orthorhombic In₂GaP₃ (Cmc2₁); DFT (PBE); reciprocal of the direction-averaged inverse hole effective mass: 0.168 m_0
YScInN3 (C2/m); r2SCAN meta-GGA; reciprocal of the direction-averaged inverse hole effective mass: 0.600 m_0
orthorhombic Ge₂N₂O (Cmc2₁); DFT (PBE); reciprocal of the direction-averaged inverse hole effective mass: 1.512 m_0
monoclinic Ga₂AlSbAs₂ (Cm), +1% biaxial strain in the (001) plane; SCAN; reciprocal of the direction-averaged inverse hole effective mass: 0.114 m_0
orthorhombic La₂Ti₂O₇ (Cmc2₁), +3% biaxial strain in the (001) plane, other dimensions held; DFT (PBEsol) (remark: doubtful); reciprocal of the direction-averaged inverse hole effective mass: 3.537 m_0
tetragonal Hf₂SnSiO₈ (I4̄m2); DFT (PBE) (remark: doubtful); reciprocal of the direction-averaged inverse hole effective mass: 3.867 m_0
trigonal W₃MoS₂Se₆ (P3m1), +2.4% uniaxial strain along [11-20]; GFN1-xTB (tight binding); reciprocal of the direction-averaged inverse hole effective mass: 0.734 m_0; strain energy E_s: 5.224 meV atom⁻¹; stress along the uniaxial loading direction (positive for tension): 3.667 GPa
hexagonal MoSeTe (P6̄m2); DFT (PBE) (remark: doubtful); reciprocal of the direction-averaged inverse hole effective mass: 1.032 m_0
La2CrO6 (I-42m), on the lattice of La2MoO6; PBEsol+U (remark: doubtful); reciprocal of the direction-averaged inverse hole effective mass: 3.109 m_0
Li3Cl2Br (P-6m2); revPBE+D3(BJ); reciprocal of the direction-averaged inverse hole effective mass: 0.783 m_0
K2AgBi (Cmcm), +1.5% uniaxial strain along [100], other dimensions held; DFT (PBEsol); reciprocal of the direction-averaged inverse hole effective mass: 1.273 m_0
rhombohedral Ga₅AlAs₆ (R3); DFT (PBEsol); reciprocal of the direction-averaged inverse hole effective mass: 0.113 m_0
C (Fd-3m), -3% biaxial strain in the (001) plane, other dimensions held; LDA (VWN); reciprocal of the direction-averaged inverse hole effective mass: 0.330 m_0 [measured: C (diamond, Fd-3m): hole mass 1.1 m_e (single crystal, effective mass from Hall data, natural p-type, Hall measurements)]
orthorhombic ordered Sn₀.₂₅Si₀.₇₅C (Amm2), +1.6% uniaxial strain along [100]; DFT (PBE); reciprocal of the direction-averaged inverse hole effective mass: 0.455 m_0
trigonal Zn₄SSe₂Te (P3m1), +2.4% biaxial strain in the (0001) plane; PBEsol+D3(BJ); reciprocal of the direction-averaged inverse hole effective mass: 0.275 m_0; strain energy E_s: 9.345 meV atom⁻¹; mean in-plane normal stress in the tension-positive convention: 2.964 GPa
orthorhombic Ba₄HfZrTi₂O₁₂ (Amm2), -2% biaxial strain in the (100) plane; r2SCAN meta-GGA (remark: doubtful); reciprocal of the direction-averaged inverse hole effective mass: 1.309 m_0
Cd5HgTe6 (P3m1); DFT (PBE) (remark: doubtful: the gap is so narrow that the bands may be inverted); reciprocal of the direction-averaged inverse hole effective mass: 0.080 m_0
orthorhombic Sc₂HfO₅ (Cmc2₁), -3.6% uniaxial strain along [100], other dimensions held; DFT (PBEsol) (remark: doubtful); reciprocal of the direction-averaged inverse hole effective mass: 1.181 m_0
Cu3NbSe2S2 (Cmm2), -0.5% biaxial strain in the (001) plane; r2SCAN meta-GGA; reciprocal of the direction-averaged inverse hole effective mass: 0.685 m_0; strain energy E_s: 0.450 meV atom⁻¹; mean in-plane normal stress in the tension-positive convention: -0.523 GPa
orthorhombic Ga₈PAs₆Sb (Pmm2), +2% biaxial strain in the (001) plane; DFT (PBEsol) (remark: doubtful: the gap is so narrow that the bands may be inverted); reciprocal of the direction-averaged inverse hole effective mass: 0.041 m_0
B1 MgO, at 1.5 GPa; DFT (PBE); reciprocal of the direction-averaged inverse hole effective mass: 0.856 m_0
ZrSiC2 (P3m1); rev-vdW-DF2 (remark: doubtful); reciprocal of the direction-averaged inverse hole effective mass: 1.166 m_0
monoclinic K₅SnAs₃ (P2₁/c); mBJ (remark: doubtful); reciprocal of the direction-averaged inverse hole effective mass: 1.153 m_0
rhombohedral Ca₂PI (R3̄m), +2.4% uniaxial strain along [11-20], other dimensions held; DFT (PBE); reciprocal of the direction-averaged inverse hole effective mass: 0.715 m_0; strain energy E_s: 3.568 meV atom⁻¹; stress along the uniaxial loading direction (positive for tension): 1.603 GPa